Calculated properties

Task: estimate the DD-PBE0 on HSE06 geometries result for the Ti(Zr)-Si(Zr) associate in monoclinic zirconia (P21/c) (charge +1, spin 1/2, about C1 symmetry, nucleus: Zr with 7 O at 2.02 to 2.46 Å, 2.12 Å from the atom with the most spin) (remark: a lower, rearranged state exists).
Answer: quadrupole coupling eQVzz/h of ⁹¹Zr 37.7 MHz and net spin on the atom (in its Voronoi cell) -0.014 electrons